First-principles data

CH₄ on Ge(110) terminated by one H atom per surface Ge atom, coverage 0.74 per nm², intact | r2SCAN+rVV10 | shortest non-bonded adsorbate C to surface Ge distance: 3.94 angstrom | largest change in C-H bond length on adsorption: 0.001 angstrom